[DFT-PBEsol] monoclinic SnSrS2 (#14): formation enthalpy = -1.36 eV atom⁻¹
[DFT-PBEsol] tetragonal Ga2MnSe4 (#121) (remark: doubtful: it includes the strain energy of another functional's geometry): formation enthalpy = -0.47 eV atom⁻¹